Computed values

Au1 Sb1 Se1 (Pm)
functional: DFT-r2SCAN
states at the Fermi level: 0.31 per eV per atom

Zr3GaC2 (P63/mmc)
functional: DFT-r2SCAN
states at the Fermi level: 0.24 per eV per atom

La7SbS5 (Cmcm)
functional: r²SCAN+rVV10
states at the Fermi level: 0.60 per eV per atom

Lu1 Mn2 (Cmcm)
functional: DFT-r2SCAN
states at the Fermi level: 0.72 per eV per atom

Sr2YMn2O7 (P21/m)
functional: r²SCAN+U
states at the Fermi level: 0.078 per eV per atom

Ba12Rh5Ag (C2/m)
functional: r²SCAN+rVV10
states at the Fermi level: 0.72 per eV per atom

Sc6BS5 (C2/m)
functional: DFT-r2SCAN
states at the Fermi level: 0.38 per eV per atom

Zr2Se3 (C2/m)
functional: DFT-r2SCAN
states at the Fermi level: 0.50 per eV per atom

Ni14 Sn1 V1 (P4/mmm)
functional: DFT-r2SCAN
states at the Fermi level: 1.14 per eV per atom

Pd1 Sn2 Ti6 (P-62m)
functional: DFT-r2SCAN
states at the Fermi level: 0.65 per eV per atom

Ga1 Ni2 Se3 (Cc)
functional: DFT-r2SCAN
states at the Fermi level: 0.11 per eV per atom

Ta3Mo3B4 (Amm2)
functional: DFT-r2SCAN
states at the Fermi level: 0.34 per eV per atom

Ag1 Cl6 Co1 Mn1 (P-31c)
functional: r²SCAN+U
states at the Fermi level: 0.31 per eV per atom

Co2NiGe (I4/mmm)
functional: DFT-r2SCAN
states at the Fermi level: 0.74 per eV per atom

Ca2 N1 Sr1 (R-3m)
functional: r²SCAN+rVV10
states at the Fermi level: 0.55 per eV per atom

Au1 Cu3 Ga4 Y2 (P-4m2)
functional: DFT-r2SCAN
states at the Fermi level: 0.43 per eV per atom

LaMgBi3 (Pbcm)
functional: r²SCAN+rVV10
states at the Fermi level: 0.46 per eV per atom

Nb1 Pd2 Se3 (P2_1/m)
functional: r²SCAN+rVV10
states at the Fermi level: 0.56 per eV per atom

Ba1 Si1 Zn1 (P-6m2)
functional: DFT-r2SCAN
states at the Fermi level: 0.26 per eV per atom

Mn4 V1 W1 (F-43m)
functional: DFT-r2SCAN
states at the Fermi level: 0.97 per eV per atom

Ga4 La2 Ni3 Zn1 (P-4m2)
functional: DFT-r2SCAN
states at the Fermi level: 0.77 per eV per atom

As2 Ga1 Pd8 (Immm)
functional: DFT-r2SCAN
states at the Fermi level: 0.34 per eV per atom

Mn1 Sc1 Se3 (R-3)
functional: DFT-r2SCAN
states at the Fermi level: 0.37 per eV per atom

HfZrMn4 (P63mc)
functional: DFT-r2SCAN
states at the Fermi level: 0.49 per eV per atom

Pa1 S7 Sn4 (Cm)
functional: r²SCAN+rVV10
states at the Fermi level: 0.40 per eV per atom

Hf1 Mn1 Mo1 (Imma)
functional: DFT-r2SCAN
states at the Fermi level: 0.61 per eV per atom

Sc2InO (Cmcm)
functional: DFT-r2SCAN
states at the Fermi level: 0.41 per eV per atom

C1 Pt2 Zr6 (P2_1/c)
functional: DFT-r2SCAN
states at the Fermi level: 0.62 per eV per atom

Ni4 Pt4 V3 (Immm)
functional: DFT-r2SCAN
states at the Fermi level: 1.00 per eV per atom

In9Ga2Bi (P4/mmm)
functional: DFT-r2SCAN
states at the Fermi level: 0.45 per eV per atom

Ir3 Ru3 V2 (Pm)
functional: DFT-r2SCAN
states at the Fermi level: 0.89 per eV per atom

Sc3BiPO (P21/m)
functional: DFT-r2SCAN
states at the Fermi level: 0.47 per eV per atom